According to transition-state theory on ωB97M-V//r²SCAN+rVV10, the reaction N-H* + Ti(NMe2)4 → N-Ti(NMe2)3* + HNMe2 (Ti(NMe2)4 = tetrakis(dimethylamido)titanium) on non-crystalline Si3N4 with 4.3 surface NH2 and 4.3 surface NH per square nanometer (surface cell area 1.16 nm², p = 10 Pa) (remark: r2SCAN+rVV10 missed its lab check on sticking probabilities; its edge-sharing tetrahedra may be unusually reactive; one patch of a glass that a learned potential made; the slab has a lower form) has an Arrhenius parameter Ea for the rate constant from the adsorbed state at 250 °C of 0.57 eV, a log10 k_fwd (k_fwd in s⁻¹, adsorbed reactant) at 250 °C of 4.9, a log10 of the reverse rate constant in s⁻¹ at 250 °C of 8.7 and a log10 of the fraction of impinging molecules that react at 250 °C of -4.8.
At the transition-state theory on optB88-vdW//r²SCAN+rVV10 level, the reaction [CHO2]* + Mo(CO)6 → [CHO2]Mo(CO)5* + CO at a full inhibitor layer of HCOOH (bound by HCOOH + OH* → CHO2* + H2O; 4.1 per nm²), less one molecule per cell, on amorphous SiO2 with 4.1 OH/nm² (surface cell area 1.45 nm², p = 10 Pa) (remark: not checked against measurements; from a constrained structure, not a true saddle; one patch of a glass that a learned potential made; the slab has a lower form; with estimated vibrations) shows an Arrhenius parameter Ea for the rate constant from the adsorbed state at 250 °C of 1.50 eV, a log10 k_fwd (k_fwd in s⁻¹, adsorbed reactant) at 250 °C of -1.5, a log10 of the reverse rate constant in s⁻¹ at 250 °C of 6.7 and a log10 of the fraction of impinging molecules that react at 250 °C of -8.9.